Calculations on Ba2Ni3F10 (C2/m) (at 300 K) with r2SCAN+U yield an upper cut-off frequency enclosing 50% of the integrated spectral thermal conductivity κ(ω) for 100 nm grains of 48 cm⁻¹ and an upper cut-off frequency enclosing 90% of the integrated spectral thermal conductivity κ(ω) for 100 nm grains of 255 cm⁻¹. Calculations on orthorhombic CaY2Se4 (Imma) (absolute temperature 600 K) with r2SCAN+rVV10 yield an upper cut-off frequency enclosing 50% of the integrated spectral thermal conductivity κ(ω) for 100 nm grains of 58 cm⁻¹ and an upper cut-off frequency enclosing 90% of the integrated spectral thermal conductivity κ(ω) for 100 nm grains of 144 cm⁻¹. Calculations on Sr2VN3 (C2/c) (at 600 K) with r2SCAN meta-GGA yield an upper cut-off frequency enclosing 50% of the integrated spectral thermal conductivity κ(ω) for 100 nm grains of 106 cm⁻¹ and an upper cut-off frequency enclosing 90% of the integrated spectral thermal conductivity κ(ω) for 100 nm grains of 454 cm⁻¹. Calculations on trigonal phosphorus (P) (P-3m1) (absolute temperature 300 K) with r2SCAN+rVV10 yield an upper cut-off frequency enclosing 50% of the integrated spectral thermal conductivity κ(ω) for 100 nm grains of 137 cm⁻¹ and an upper cut-off frequency enclosing 90% of the integrated spectral thermal conductivity κ(ω) for 100 nm grains of 207 cm⁻¹. Calculations on trigonal MgZrTeO6 (P-31c) (absolute temperature 600 K) with r2SCAN meta-GGA yield an upper cut-off frequency enclosing 50% of the integrated spectral thermal conductivity κ(ω) for 100 nm grains of 97 cm⁻¹ and an upper cut-off frequency enclosing 90% of the integrated spectral thermal conductivity κ(ω) for 100 nm grains of 352 cm⁻¹. With r2SCAN meta-GGA, we obtain for tetragonal HfTi2Ni4Sb4 (I-42m) (absolute temperature 300 K) an upper cut-off frequency enclosing 50% of the integrated spectral thermal conductivity κ(ω) for 100 nm grains of 68 cm⁻¹ and an upper cut-off frequency enclosing 90% of the integrated spectral thermal conductivity κ(ω) for 100 nm grains of 146 cm⁻¹. Calculations on monoclinic Ba2Ag(BO3)2 (C2/m) (absolute temperature 600 K) with r2SCAN meta-GGA yield an upper cut-off frequency enclosing 50% of the integrated spectral thermal conductivity κ(ω) for 100 nm grains of 57 cm⁻¹ and an upper cut-off frequency enclosing 90% of the integrated spectral thermal conductivity κ(ω) for 100 nm grains of 274 cm⁻¹. With r2SCAN meta-GGA, we obtain for orthorhombic Ba4InTaO8 (Cmmm) (absolute temperature 600 K) an upper cut-off frequency enclosing 50% of the integrated spectral thermal conductivity κ(ω) for 100 nm grains of 60 cm⁻¹ and an upper cut-off frequency enclosing 90% of the integrated spectral thermal conductivity κ(ω) for 100 nm grains of 339 cm⁻¹. With r2SCAN meta-GGA, we obtain for hexagonal La3AgSiS7 (P63) (absolute temperature 300 K) an upper cut-off frequency enclosing 50% of the integrated spectral thermal conductivity κ(ω) for 100 nm grains of 48 cm⁻¹ and an upper cut-off frequency enclosing 90% of the integrated spectral thermal conductivity κ(ω) for 100 nm grains of 102 cm⁻¹. Calculations on rhombohedral Y3Mg2TiS8 (R-3m) (absolute temperature 600 K) with r2SCAN meta-GGA yield an upper cut-off frequency enclosing 50% of the integrated spectral thermal conductivity κ(ω) for 100 nm grains of 58 cm⁻¹ and an upper cut-off frequency enclosing 90% of the integrated spectral thermal conductivity κ(ω) for 100 nm grains of 151 cm⁻¹. Calculations on tetragonal LiGeBO4 (I-4) (absolute temperature 600 K) with r2SCAN meta-GGA yield an upper cut-off frequency enclosing 50% of the integrated spectral thermal conductivity κ(ω) for 100 nm grains of 111 cm⁻¹ and an upper cut-off frequency enclosing 90% of the integrated spectral thermal conductivity κ(ω) for 100 nm grains of 253 cm⁻¹. With r2SCAN meta-GGA, we obtain for monoclinic BeAs2 (P21/c) (absolute temperature 300 K) an upper cut-off frequency enclosing 50% of the integrated spectral thermal conductivity κ(ω) for 100 nm grains of 88 cm⁻¹ and an upper cut-off frequency enclosing 90% of the integrated spectral thermal conductivity κ(ω) for 100 nm grains of 180 cm⁻¹.